{"formula": "Se4 Sn1 Ti1", "sg": "C2/m", "case": "+1.2% biaxial strain in the (100) plane", "xc": "HSE06+D3(BJ)", "theoretical E_gap [eV]": 0.00}